## Cr2Hg2Se6Ta (space group C2/m, no. 12)
r2SCAN+rVV10 results
calculated electronic band gap E_g with SOC included: 0.00 eV

## Ag2InMnSe4 (space group I-4, no. 82)
r2SCAN+rVV10 results
DOS at E_F: 0.40 per eV per atom

## AgTe3TlZr (space group P21/m, no. 11)
r2SCAN+rVV10 results
average Bader volume of Tl: 30.5 Å^3
average Bader volume of Ag: 20.6 Å^3
average Bader volume of Zr: 15.1 Å^3
average Bader volume of Te: 37.6 Å^3

## AmAsKS4 (space group P21/m, no. 11)
r2SCAN+rVV10 results
E_form: -1.11 eV atom⁻¹

## CaCu5Ga2 (space group Immm, no. 71)
r2SCAN results
absorption cross section per unit volume of a small sphere in water from 400 to 700 nm: 28 μm²/μm³
absorption cross section per unit volume of a small sphere in water from 700 to 1350 nm: 2.5 μm²/μm³

## CuO12P3V2 (space group C2, no. 5)
r2SCAN+U results
crystallographic density D_x: 3.48 g/cm3

## AsF6LiTl2 (space group Fm-3m, no. 225)
r2SCAN results
r²SCAN energy gap without spin-orbit interaction: 4.41 eV

## SbB3O6 (space group C2)
r2SCAN results
electron effective mass m_e* at 4° from the (001) normal: 0.61 m_e
effective mass m_n* for electrons 4° away from the a axis: 1.1 m_e
electron effective mass m_e* along the b direction: 1.3 m_e